Calculated properties

formula; space group; case; theory; remark; calculated bandgap [eV]; measured
D022 VPd3; I4/mmm; -; DFT-PBEsol; not the ground state; 0.00; -
BaAu2InSn; P4/nmm; -; DFT-HSE06; -; 0.00; -
Au6Ag2In; #12; -; DFT-HSE06; -; 0.00; -
LiScSi2O6 clinopyroxene; #15; -; DFT-r2SCAN; -; 5.64; -
Ba4InO; -; (001) surface slab, ~9 Å thick, indexed on the ordered crystal's axes, outermost Ba replaced by Pb; DFT-PBEsol; -; 0.00; -
silver chloride(100) surface; #136; 10.6-Å-thick slab; DFT-PBEsol; -; 1.24; bulk AgCl (rock-salt, Fm-3m): band gap = 3.2 eV (300 K, indirect)
Ti3Ir2NiInAl2(010) surface; #38; 12.5-Å-thick slab; r2SCAN+rVV10; -; 0.00; -
YFe4Si2(100) surface; #136; 7.0-Å-thick slab; DFT-HSE06; -; 0.00; -
lithium superoxide(001) surface; #205; 12.0-Å-thick slab; DFT-HSE06; -; 0.00; -
BaCuBi; #187; -; r2SCAN+SOC; -; 0.00; -
NbCoP(010) surface; #62; 7.1-Å-thick slab; DFT-HSE06; doubtful: the gap is so narrow that the bands may be crossed or inverted; 0.08; -
LaH2Br; #12; -; BEEF-vdW; -; 2.33; -
Ti5Zn4Al(110) surface; #123; 4.0-Å-thick slab; DFT-PBEsol; -; 0.00; -
Cu21Si2Ge; #71; -; vdW-DF2; -; 0.00; -
In3Al2N2P3(11-20) surface; #160; 3.8-Å-thick slab; optB88-vdW; -; 1.88; -
W2Mo5(001) surface; #139; 11.0-Å-thick slab; DFT-PBEsol; -; 0.00; -
Rh4Pt5(100) surface; #139; 8.2-Å-thick slab; DFT-HSE06; -; 0.00; -
Mg5Zn4(100) surface; #139; 4.4-Å-thick slab; DFT-HSE06; -; 0.00; -
Ta2NbRu(110) surface; #225; 11.3-Å-thick slab; DFT-HSE06; -; 0.00; -
La2Ni2Ga(100) surface; #127; 10.8-Å-thick slab; r2SCAN+rVV10; -; 0.00; -
Al4PAs2Sb(100) surface; #121; 11.5-Å-thick slab; DFT-HSE06; -; 0.85; -
ZrCd3(111) surface; #221; 15.0-Å-thick slab; DFT-HSE06; -; 0.00; -
Si4C; I41/amd; -; DFT-HSE06; -; 0.00; Si0.8C0.2 (alloy, amorphous): band gap = 2.0 eV (film, plasma-deposited from SiH4 and C2H4)
RbSe3; #2; -; DFT-HSE06; -; 1.95; -
HfCoSi; #129; -; r2SCAN+rVV10; -; 0.00; -
Y3Sn7; #65; -; DFT-PBEsol; -; 0.00; -
MgYAl; -; (10-10) film, about 9 Å thick, with La for the outermost Y; mBEEF; -; 0.00; -
BaSrCa2Te8; P422; -; DFT-HSE06; -; 0.85; -
HfMnO4(010) surface; #13; 10.3-Å-thick slab; HISS; not the ground state; 3.37; -
Ti2F3Br3; #38; -; DFT (LDA); -; 0.22; -
Rb2TeO2F4(110) surface; #12; 5.2-Å-thick slab; DFT-PBEsol; -; 3.25; -
MoCo2Al(110) surface; #123; 9.5-Å-thick slab; MS1; -; 0.00; -